DFT results

| Formula | System | Method | Remark | Result |
|---|---|---|---|---|
| polar orthorhombic (Pca21) ZrO$_2$ with Lu on 3.12% of the cation sites and Nb on 3.12% of the cation sites | stress-free, single Zr$_{30}$LuNbO$_{64}$ special quasirandom structure, lowest-barrier path found without constraints for polarization reversal in 32 formula units | HSE06 on r2SCAN+rVV10 geometries | - | calculated band gap (at the transition state) 4.9 eV |
| H_i in a-In-Ga-Zn-O (In:Ga:Zn = 2:3:1) | averaged over sites | HISS | a learned potential made the glass; leaves out levels buried in the valence band, so may be too shallow | E$_{KS}$(H, occupied) − E$_C$ at charge state -1 -3.01 eV |